DFT results

| formula | space group | case | functional | remark | result |
|---|---|---|---|---|---|
| Ti5ZnSb2 | I4/mcm | (101) surface plane, 11.4 Å thick film | SOGGA | doubtful: it includes the strain energy of another functional's geometry | surface energy γ 1.8 J/m² |
| NiSiP2 | P3m1 | - | DFT-PBEsol | - | frequency of the lowest Γ-point optical mode (negative values denote imaginary frequencies) 99.33 1/cm |
| Ca2CoNiO2 | I-42m | - | BLYP | doubtful: it includes the strain energy of another functional's geometry | heat of formation -1.5 eV/atom |
| NbWCrN3 | Cm | neutral Cr vacancy, 24-atom simulation cell | DFT-PBEsol | - | average outward relaxation of the first-neighbor shell around the defect 0.067 Å; maximum host-atom displacement 0.141 Å |
| Hf3TiS4Se4 | Cm | 2D slab, 2-layer | HSE06+D3 | - | calculated energy gap 1.0 eV |
| Pd3Cu | - | (0001)-oriented film, thickness ~9 Å, Zn replacing the outermost Cu atoms | DFT-HSE06 | - | calculated energy gap 0.0 eV |
| Mg4MnSTe4 | I-4 | (100) surface plane, 19.7 Å thick film | DFT-PBEsol | - | surface energy γ 0.6 J/m² |
| BaTiO3 | C222_1 | Cs substitutional on Ba (site 1 of 2), 1 out of 6 | DFT-PBEsol | - | substitution energy 5.2 eV |
| CaAlAsO | P6_3mc | - | DFT-HSE06 | - | calculated energy gap 2.8 eV |
| Ba2MgSn6 | P-3m1 | (10-10) surface plane, 18.0 Å thick film | DFT-r2SCAN | - | workfunction 2.8 eV |
| CuGeNO | Pmc2_1 | (010) surface plane, 6.7 Å thick film | SOGGA | - | electron affinity χ 4.5 eV |
| Pb4GeTe5 | I4 | (110) surface plane, 7.1 Å thick film | HSEsol | - | electron affinity χ 3.3 eV |
| Na2ScSbS4 | P2/m | - | BLYP | - | heat of formation -1.3 eV/atom |
| K2Pd3Te4 | Fmmm | - | DFT-PBEsol | - | isotropic shear modulus μ (Hill approximation) 7.15 GPa; modulus of elasticity (Hill average) 19.05 GPa; ν_VRH 0.333; longitudinal acoustic velocity (polycrystalline average) 2.219 km/s; polycrystalline shear wave velocity 1.110 km/s; Debye temperature derived from elastic moduli 120.8 K |
| Sr2Pt4Ga3Bi | C222 | Zn substitutional on Ga (4-fold site), 1 out of 9 | DFT-HSE06 | - | substitution energy 0.1 eV |
| LaPdIn4Ga2 | P4/mmm | Mg substitutional on In, 1 out of 16 | r2SCAN+SOC | doubtful: it includes the strain energy of another functional's geometry | substitution energy -0.3 eV |
| Pt4AuSn | P2_1/m | - | DFT-r2SCAN | - | atomic volume 16 Å3/atom |
| TiCo5 | Cmmm | - | MACE-MPA-0 (machine-learned potential) | without LO-TO splitting | top zone-centre optical mode 241 1/cm |
| MgPb3S3Se | Cm | (010) surface plane, 8.2 Å thick film | DFT-HSE06 | - | ionization energy 5.2 eV |
| CaSb2F12 | - | neutral F vacancy (site 1 of 6) in a sheet, 30-atom cell | SOGGA | doubtful | electron affinity χ 7.0 eV |
| Pd4CuAl3 | P4/mmm | - | PET-OMAD-S (machine-learned potential) | without LO-TO splitting | top zone-centre optical mode 322 1/cm |
| Ru2Ni2Cu | I4/mmm | - | DFT-HSE06 | - | calculated energy gap 0.0 eV |
| LaYSbO2 | I4mm | neutral Sb vacancy, 25-atom simulation cell | DFT-PBEsol | doubtful: the cell's symmetry or starting geometry may have kept it from a lower structure | density of electronic states g(E) within roughly 0.4 eV on either side of the Fermi level 0.212 states/eV per atom |
| YbBr2 | Pbcn | (110) surface, 10.1 Å film | DFT-PBEsol | - | electron affinity χ 2.9 eV |
| KNa2PO3S | Cm | - | DFT-HSE06 | - | calculated width of the largest electronic gap close to EF 5.302 eV; calculated electronic gap between occupied and empty levels 5.302 eV |
| CaYO4 | Cm | (010) surface plane, 3.7 Å thick film | DFT-r2SCAN | - | surface energy γ 1.1 J/m² |
| NbAu2 | I4/mmm | (001) surface plane, 18.1 Å thick film | DFT-r2SCAN | - | density of electronic states g(E) within roughly 0.2 eV on either side of the Fermi level 0.706 states/eV per atom |
| CsLiSeO4 | F-43m | (110) surface plane, 11.5 Å thick film | DFT-HSE06 | - | calculated minimum direct band gap 5.863 eV |
| Ni2AlO4 | I4_1/amd | - | DFT-HSE06 | - | degree of spin polarisation around EF 100 % |
| Hf3B2Bi | P6_3/mmc | neutral N interstitial defect, 36-atom cell, μi = μi(pure element) | r2SCAN+SOC | doubtful: it includes the strain energy of another functional's geometry | formation energy -1.0 eV |
| Ba2Cu3BiO6 | P4/mmm | neutral Cu vacancy (10-fold site), 48-atom cell, μi = μi(pure element) | r2SCAN+SOC | doubtful: it includes the strain energy of another functional's geometry | formation energy 1.9 eV |
| wurtzite CuH | - | (11-20) surface plane, 8.5 Å thick film | DFT-HSE06 | - | calculated energy gap 1.8 eV |